monoclinic gallium(III) sulfide [Cc], substitutional lead on the gallium site (site 2 of 2), 1 in 12 by HSE06 (remark: doubtful: it includes the strain energy of another functional's geometry) → substitution energy E_sub 2.37 eV
Ta2Ru3IrAl2(110) slab [P4mm], 8.7 Å film by r²SCAN → electronic density of states near the Fermi level (within about 0.2 eV) 0.445 states/eV per atom
V6B3C [C2/m] by MACE-MPA-0 (machine-learned potential) → B_0 227 GPa
Cd2HgSeTe2 [Cmc21], (010) surface, 11.7 Å film by TM → ionization energy 5.34 eV
TaSi2C3 [Cm], substitutional hafnium on the tantalum site (site 2 of 2), 1 in 6 by HSE06 (remark: doubtful: it includes the strain energy of another functional's geometry) → substitution energy E_sub -0.84 eV
silicon monosulfide (SiS) [Cmc2_1], two-dimensional crystal, 4 layers by r2SCAN+D3(BJ) (remark: doubtful: the cells may differ in a second way, such as a distortion that only some of them made, so their differences needn't come from the stated change) → electron affinity (EA) 4.69 eV
CdAt2 [P-3m1], two-dimensional crystal, 3 layers by rev-vdW-DF2 → cleavage energy E_cl 0.22 J/m^2
silicon phosphide (SiP) [R3m], two-dimensional crystal, 2 layers by PBEsol+D3(BJ) → cleavage energy E_cl 0.61 J/m^2
VNi2Si3 [P-4m2], neutral carbon in an interstitial position, 24-atom cell by r²SCAN → electronic density of states near the Fermi level (within about 0.4 eV) 0.490 states/eV per atom
orthorhombic CaVO3 [Pnma] by PBEsol+DMFT → largest lasting magnetic moment of any d shell in the paramagnetic regime 0.410 μ_B, highest instantaneous on-site magnetic moment of the d electrons 1.573 μ_B
Nb2NiGe2(100) slab [C2/m], 4.3 Å film by PBEsol → calculated E_gap 0.00 eV
Ca5Cu2Cd [Fmmm], substitutional aluminum on the cadmium site, 1 in 4 by r2SCAN-L (remark: doubtful: it includes the strain energy of another functional's geometry) → substitution energy E_sub 0.16 eV
In5Ga2Sn4 [C2/m] by r2SCAN+SOC → electronic density of states near the Fermi level (within about 0.4 eV) 0.439 states/eV per atom
MnPt2Cu5 [Pbam], neutral manganese-site vacancy, 32-atom cell by HSE06 → electronic density of states near the Fermi level (within about 0.4 eV) 0.204 states/eV per atom, spin polarization near E_F -0.80 %, net μ_spin per cell 4.889 μ_B, largest atomic spin magnetic moment 4.350 μ_B
YGa6 [P4/nbm], (101) surface, 11.6 Å film by LDA (remark: doubtful: it includes the strain energy of another functional's geometry) → γ_surf 1.11 J/m^2
CaLa3Te4 [P6_3/mmc], substitutional selenium on the tellurium site (next to 3 Ca and 3 La), 12.5% Se by HSE06 → electronic density of states near the Fermi level (within about 0.4 eV) 0.442 states/eV per atom
bismuth niobate (BiNbO4) [Cmc2_1], (110) facet, 11.3 Å film by r²SCAN → electron affinity (EA) 3.66 eV
HNiOCl [R3m], (010) surface, 4.9 Å film by HSE06 → electron affinity (EA) 3.87 eV
hafnium disulfide (HfS2) [R-3m], two-dimensional crystal, 4 layers by HSE12 → effective mass of electrons 0.42 m₀
PdNiTe(010) slab [Pnma], 5.6 Å film by PET-OMat-S (machine-learned potential) → γ_surf 0.76 J/m^2
SrYBS4 [P2_1/m], substitutional germanium on the boron site, 1 in 4 by r²SCAN → cell length a 6.311 angstrom, cell parameter along the b axis 6.365 angstrom, unit cell dimension c 7.967 angstrom, average nearest-neighbor distance at the 4-coordinate dopant site 2.269 angstrom, volumetric strain based on volume per atom 3.670 %
cesium hexabromotungstate(IV) (Cs2WBr6) [Fm-3m], (111) facet, 18.3 Å film by LDA+SOC (remark: doubtful: it includes the strain energy of another functional's geometry) → γ_surf 0.13 J/m^2
Ta2RuPt(001) slab [C2/m], 9.7 Å film by BEEF-vdW → electronic density of states near the Fermi level (within about 0.2 eV) 0.797 states/eV per atom
Mn2CoNi [C2/m] by r²SCAN → B_0 292 GPa
Ni3Fe [P4/mmm], (110) surface, 5.2 Å film by PBEsol → average nearest-neighbor distance 2.422 angstrom, film thickness (nucleus to nucleus) 3.554 angstrom, minimum distance between any two atoms 2.409 angstrom
SrRh4Ga6 [P-6m2], neutral hydrogen in an interstitial position, 33-atom cell, from the pure elements by PBEsol → ΔE_f -0.18 eV
ordered GaAs0.8Sb0.2(100) slab [I-4m2], 8.1 Å film by HSE06 → calculated direct band gap 1.401 eV
Y5PdIn4 [P4/mmm], (101) surface, 13.8 Å film by r²SCAN → average nearest-neighbor distance 3.084 angstrom, film thickness (nucleus to nucleus) 13.31 angstrom, minimum distance between any two atoms 2.776 angstrom
LaYCrN4(100) slab [P2_1/m], 10.5 Å film by MACE-MPA-0 (machine-learned potential) → γ_surf 1.14 J/m^2
MgPd7As2Te2 [I4/mmm] by optB88-vdW → electronic density of states near the Fermi level (within about 0.4 eV) 0.413 states/eV per atom
ZrAuIn [P6_3/mmc] by PBEsol → electronic density of states near the Fermi level (within about 0.4 eV) 0.420 states/eV per atom
phi-AgIn2 [I4/mcm], substitutional yttrium on the silver site, 25% Y by r²SCAN → electronic density of states near the Fermi level (within about 0.4 eV) 0.399 states/eV per atom